First-principles data

Calculations on the transition state of the gas-phase protolysis Ru(Me-amd)2(CO)2 + CH3OH → Ru(Me-amd)(CH3O)(CO)2 + HMe-amd (singlet path; HMe-amd: N,N'-dimethylacetamidine, Me-amd: N,N'-dimethylacetamidinate) with ωB97X-D3(BJ) yield a Ru···N separation in the bond undergoing cleavage of 2.08 angstrom, a Mayer bond order for the Ru-N bond being cleaved of 0.71, a H···O separation in the bond undergoing cleavage of 1.00 angstrom, a Mayer bond order for the H-O bond being cleaved of 0.89, a d(Ru–O) of the forming bond of 2.83 angstrom and a BO_Mayer(Ru–O) of the forming bond of 0.13. With ωB97X-D3(BJ), we obtain for the protolytic elimination of HCl from Ru(NH2)Cl3 + NH3 to form Ru(NH2)2Cl2 in the gas phase a Ru-N distance (new bond, first product) of 1.82 angstrom, a Mayer bond order between the newly bonded Ru and N atoms in the first product of 1.22, a Ru Hirshfeld charge (first product) of 0.57 e, a newly formed H–Cl bond distance in product 2 of 1.28 angstrom and a MBO of the newly formed H–Cl bond in product 2 of 0.99.